With DFT-HSE06, we obtain for oxygen vacancy near the a-Al₂O₃/a-InGaZn₄O₇ interface (3-coordinated site (all Al) in amorphous Al₂O₃, 2.1 Å away from interface 2) (remark: one site in one model; one charge is only metastable; a nearby site is lower; a lower state of another sort isn't counted; not converged with the cell's size; a lower structure may be missing; this method missed its lab check) an Et − Ev (+2/+1), a-InGaZn₄O₇ of 3.54 eV, a CTL (+2/+1) depth below the a-InGaZn₄O₇ CBM of -1.07 eV, an Et − Ev (+2/+1), a-Al₂O₃ of 3.52 eV, a CTL (+2/+1) depth below the a-Al₂O₃ CBM of 1.92 eV, an Et − Ev (+2/0), a-InGaZn₄O₇ of 2.84 eV and a CTL (+2/0) depth below the a-InGaZn₄O₇ CBM of -0.37 eV.

Calculations on a Zn vacancy near the interface of amorphous HfO₂ on amorphous InGaZn₄O₇ (2.2 Å into the a-InGaZn₄O₇ from interface 1) with DFT-r2SCAN (remark: one site in one model; the glass itself may hold the carrier; the defect moves or rebonds away from this site; includes a wider rearrangement of the stack; the same calculation in HSE06 missed its lab check) yield an Et − Ev (+1/-2), a-InGaZn₄O₇ of 0.38 eV.